- K2TiH6 [P-62m]: DFT-PBEsol frequency of the lowest Γ-point optical mode (negative values denote imaginary frequencies) 88.21 cm⁻¹, mean clamped-ion dielectric constant 4.327, mean long-wavelength refractive index 2.080, ne − no 0.355
- Ca2MnO3 [Immm], using the Ca2CuO3 cell parameters: DFT-r2SCAN nearest-neighbor distance averaged over all atoms 2.043 Å, average distance from the Mn site to its 4 nearest neighbors 1.917 Å
- LaHAt2 [P63/mmc]: HSE06+D3 mean atomic volume 31.9 Å^3/atom
- Pd2Zn3 [P-3m1]: PET-OMat-S (machine-learned potential) (remark: without LO-TO splitting) highest phonon wavenumber at q = 0 (without LO–TO splitting) 207 cm⁻¹
- Zr2GaN [P63/mmc]: SCAN+rVV10 (remark: doubtful: it includes the strain energy of another functional's geometry) heat of formation -1.34 eV/atom
- LaCoPoO6 [P312], +1.5% biaxial strain parallel to (0001): DFT-r2SCAN mean atomic volume 13.8 Å^3/atom
- Rb3TeO3F3 [R3]: MS0 average electron effective mass 0.75 m0
- Hf2S3Te [Pm]: rVV10 electronic DOS in a window of about ±0.2 eV centered on the Fermi energy 0.079 states/eV per atom, arithmetic mean of the Voigt and Reuss shear moduli 20.17 GPa, Hill-averaged Young's modulus 50.08 GPa, isotropic Poisson ratio (VRH) 0.241